Q: What does DFT (r2SCAN) give for Rh substituting for Ir in IrPt in P4/nmm (1 in 16)?
A: The unit-cell parameter a is 2.742 angstrom, the c-axis lattice parameter is 7.848 angstrom, the average of the 12 shortest interatomic distances from the doping site is 2.720 angstrom and the volume change per atom is -0.120 %.

As measured, undoped CdTe (zincblende, F-43m) has a band gap of 1.43 eV (298 K).
Q: What does CAM-B3LYP give for a Pt-on-Cd substitution in CdTe (1 in every 16 substituted) (remark: doubtful)?
A: The theoretical maximum gap around the Fermi energy is 2.773 eV, the theoretical energy of the lowest unoccupied state relative to the highest occupied state is 2.773 eV, the net spin magnetic moment per cell is 2 Bohr magnetons and the maximum atom-resolved spin moment is 0.796 Bohr magnetons.

Task: estimate the hybrid DFT (HSE06) result for a (11-20)-oriented surface of KAsF6 in No. 166 (15.0 Å thick film).
Answer: CBM depth below vacuum 3.13 eV

Task: estimate the MACE-MPA-0 (machine-learned potential) result for a neutral Ag-site vacancy in AgIn2 in No. 225 (24-atom cell, Ag-rich growth conditions).
Answer: ΔEf 0.53 eV

Task: estimate the DFT (r2SCAN) result for a (110)-oriented surface of Ta3Nb4Mn in No. 123 (4.5 Å thick film).
Answer: average nearest-neighbor distance 2.685 angstrom, slab thickness d between the centres of the outermost atoms 2.333 angstrom and separation of the closest pair of atoms 2.626 angstrom

Q: What does DFT-PBEsol give for the (100) surface of In3Al2P3As2 in Imm2 (8.2 Å film)?
A: The surface formation energy is 0.70 J/m2.

Task: estimate the hybrid DFT (HSE06) result for Ti4CO in No. 109 (remark: doubtful: it includes the strain energy of another functional's geometry).
Answer: formation enthalpy -1.37 eV atom⁻¹

Task: estimate the PET-OMat-S (machine-learned potential) result for W3Fe4Ga in No. 47.
Answer: Hill-averaged shear modulus GH 66.42 GPa, modulus of elasticity (Hill average) 179.5 GPa, largest normal-mode wavenumber at the simulation cell's Brillouin-zone center 249.9 cm^-1, Poisson's ratio (Hill) 0.351, aggregate compressional wave velocity VP 4.666 km s⁻¹ and transverse sound velocity vt of the polycrystalline aggregate 2.235 km s⁻¹

Q: What does DFT (r2SCAN) give for Pt3S2O2 in P4232?
A: The formation enthalpy is -0.16 eV atom⁻¹.

Q: What does DFT (r2SCAN) give for a neutral Ag-site vacancy (site 2 of 2) in LiAg2SbS4 in No. 82 (32 atoms per supercell, pure elements as reference)?
A: The ΔEf is 1.46 eV.

Task: estimate the hybrid DFT (HSE06) result for Ni substituting for Pt (4-fold site) in Ca2Pt3AlSi4 in C222 (1 in 9) (remark: doubtful: it includes the strain energy of another functional's geometry).
Answer: ΔE_sub 1.36 eV

Task: estimate the r²SCAN+rVV10 result for a two-dimensional (2D) nanosheet of TaMn2S6 in No. 12 (2-layer-thick film).
Answer: cleavage energy 0.34 J/m2

Task: estimate the DFT (r2SCAN) result for a (110)-oriented surface of Ca2LaY in No. 99 (10.5 Å thick film).
Answer: workfunction 2.76 eV

Q: What does r²SCAN+rVV10 give for a (0001)-oriented surface of Pd3In in No. 194 (20.4 Å thick film)?
A: The workfunction is 4.93 eV.

Q: What does PET-OMat-S (machine-learned potential) give for a (110)-oriented surface of GeSiC in No. 109 (14.2 Å thick film)?
A: The surface formation energy is 1.28 J/m2.

Task: estimate the DFT (r2SCAN) result for a (10-10)-oriented surface of Pt5Al in No. 189 (12.4 Å thick film).
Answer: near-Fermi-level density of states (DOS, window half-width ≈ 0.2 eV) 0.985 states/eV per atom

Task: estimate the r²SCAN+SOC result for YPd2Sn in No. 194.
Answer: near-Fermi-level density of states (DOS, window half-width ≈ 0.4 eV) 0.462 states/eV per atom

Q: What does BLYP give for a (0001)-oriented surface of Au2CuZn4 in No. 166 (6.8 Å thick film)?
A: The theoretical VBM–CBM gap is 0.00 eV.

Q: What does BEEF-vdW give for Hf5CN4 in No. 139 (remark: doubtful)?
A: The near-Fermi-level density of states (DOS, window half-width ≈ 0.4 eV) is 0.259 states/eV per atom.

Task: estimate the mBEEF result for YGaF6 in No. 225 (remark: doubtful).
Answer: hole conductivity effective mass (directional harmonic mean) 4.042 m_0

Q: What does HSE06+D3(BJ) give for YHI2 in No. 160 (remark: doubtful)?
A: The average electron effective mass is 0.72 m_0.

Q: What does DFT (LDA) give for a (001)-oriented surface of ZrCo4Ge6 in No. 121 (8.5 Å thick film)?
A: The workfunction is 4.96 eV.

Q: What does DFT-PBEsol give for an In-on-Pb substitution (site 1 of 3) in SrPb3Ti4O12 in No. 38 (1 in every 6 substituted) (remark: doubtful: it relaxed to a cell whose proportions differ from the given one's by over 8%)?
A: The net spin magnetic moment per cell is 1 Bohr magnetons and the maximum atom-resolved spin moment is 0.246 Bohr magnetons.

Q: What does LAK give for a neutral O vacancy (4-fold site) in Mg2V2O7 in C2/m (33-atom cell)?
A: The theoretical energy of the lowest unoccupied state relative to the highest occupied state is 0.654 eV.